When the Co_Si defect (site 1 of 3) in orthorhombic pentaniobium trisilicide (Fmmm) (1 out of 12) is calculated with r2SCAN, the DOS within ~0.4 eV of EF is 0.453 states/eV per atom.

When monoclinic Ta2NbNi3Al6 (Cm) is calculated with LDA, the DOS within ~0.4 eV of EF is 0.646 states/eV per atom.

When the Hg_In defect in hexagonal Zr5InPb3 (P63/mcm) (1 out of 4) is calculated with SOGGA, the DOS within ~0.4 eV of EF is 0.685 states/eV per atom.

When orthorhombic VW2Fe4Ga (Pmmm) is calculated with PBEsol, the DOS within ~0.4 eV of EF is 0.966 states/eV per atom, the DOS spin polarization near EF is 51.08 %, the modulus of rigidity (Hill average) is 75.30 GPa, the Hill Young's modulus EH is 205.3 GPa, the largest normal-mode wavenumber at the simulation cell's Brillouin-zone center is 275.4 cm⁻¹ and the largest on-site spin moment is 1.491 μB.

When a neutral Cu vacancy (5-fold site) in Sr2AgCu3P4 (P-4m2) (30-atom cell) is calculated with LDA, the DOS within ~0.4 eV of EF is 0.371 states/eV per atom.

We ran PBEsol on Pb substituting for In in Ti6CoIn2 (P-62m) (1 in 6) and found that its DOS within ~0.4 eV of EF is 1.239 states/eV per atom.

We ran LDA on orthorhombic Ir3Rh3Ti2 (Pmmm) and found that its DOS within ~0.4 eV of EF is 0.812 states/eV per atom.

We ran HSE03 on the neutral V_Ga defect (site 3 of 4) in tetragonal La2NiGa10 (I4/mmm) (26-atom supercell) and found that its DOS within ~0.4 eV of EF is 0.259 states/eV per atom.

We ran LDA on the Ga_Sn defect in orthorhombic ordered Sn0.2Ge0.8 (Imma) (1 out of 6) and found that its DOS within ~0.4 eV of EF is 0.130 states/eV per atom.

We ran LDA on a neutral N interstitial in La8RhGe5 (I-4) (28-atom cell) and found that its DOS within ~0.4 eV of EF is 0.610 states/eV per atom.

We ran r2SCAN on the Ga_In defect (6-fold site) in trigonal Ni2Ag2In5Bi (P3m1) (1 out of 15) and found that its DOS within ~0.4 eV of EF is 0.412 states/eV per atom.

We ran LDA on the Bi_Sb defect (site 2 of 3) in triclinic GeSb3Se6 (P1) (1 out of 9) (remark: doubtful: the cells may differ in a second way, such as a distortion that only some of them made, so their differences needn't come from the stated change) and found that its DOS within ~0.4 eV of EF is 0.480 states/eV per atom.

We ran HSE12s on the neutral V_As defect (site 3 of 3) in monoclinic In4Ga2As3Sb3 (Pm) (24-atom supercell) and found that its DOS within ~0.4 eV of EF is 0.125 states/eV per atom.

We ran HSE06 on the neutral O_i defect in hexagonal americium(III) chloride (P63/m) (24-atom supercell) (remark: doubtful) and found that its DOS within ~0.4 eV of EF is 0.000 states/eV per atom.

When the Ag_Mg defect in hexagonal MgLaSn (P63/mmc) (1 out of 12) is calculated with r2SCAN, the DOS within ~0.4 eV of EF is 0.506 states/eV per atom.

When the Mg_Ti defect in hexagonal TiCoSi (P-62m) (Mg doping level: 11.1%) is calculated with r2SCAN, the DOS within ~0.4 eV of EF is 0.617 states/eV per atom.

We ran HSE06 on the neutral V_Nb defect (site 4 of 6) in monoclinic TaNb6C3N4 (Cm) (42-atom supercell) and found that its DOS within ~0.4 eV of EF is 0.294 states/eV per atom.

When orthorhombic MgTiOs2 (Cmmm) is calculated with r2SCAN, the DOS within ~0.4 eV of EF is 0.881 states/eV per atom, the modulus of rigidity (Hill average) is 88.23 GPa, the Hill Young's modulus EH is 228.7 GPa, the Poisson's ratio (Voigt–Reuss–Hill average) is 0.296, the polycrystalline longitudinal elastic wave velocity vl is 4.899 km/s and the shear sound speed (polycrystalline) is 2.638 km/s.

We ran r2SCAN on the Bi_Zr defect in hexagonal Zr3O (P6322) (1 out of 18) and found that its DOS within ~0.4 eV of EF is 0.649 states/eV per atom.

We ran HSE12s on cubic Ca2PtAu (Fm-3m) and found that its DOS within ~0.4 eV of EF is 0.386 states/eV per atom.

We ran HSE06 on hexagonal Y3Sc2Sb3 (P63/mcm) and found that its DOS within ~0.4 eV of EF is 0.614 states/eV per atom, its modulus of rigidity (Hill average) is 44.26 GPa, its Hill Young's modulus EH is 110.8 GPa, its stiffness matrix element C11 is 142.0 GPa, its stiffness matrix element C12 is 65.96 GPa and its stiffness matrix element C13 is 27.13 GPa.

We ran r2SCAN on the neutral Sn_V defect in tetragonal Ta3V4Sn (P4/mmm) (32-atom supercell) and found that its DOS within ~0.4 eV of EF is 1.029 states/eV per atom.

We ran MS-PBEl on a neutral Cu interstitial in CaCuAl (I4/mmm) (30-atom cell) and found that its DOS within ~0.4 eV of EF is 0.355 states/eV per atom.

We ran r2SCAN on the Ca_Mg defect in cubic MgRuIrGe (F-43m) (1 out of 8) and found that its DOS within ~0.4 eV of EF is 0.410 states/eV per atom.